compound  symmetry  case  theory  remark  equilibrium activation energy of diffusion by Pd vacancies, from its most stable site (Pd-rich) [eV]  equilibrium activation energy of diffusion by Pd vacancies, from its most stable site (Si-rich) [eV]
Pd2Si  No. 189  Zr dissolved, rich limits from the elemental reference phases or the onset of spontaneous vacancy formation, neglecting secondary compound phases  PBEsol on r2SCAN geometries  the same calculation in r2SCAN missed its lab check; this route is in doubt  4.32  1.98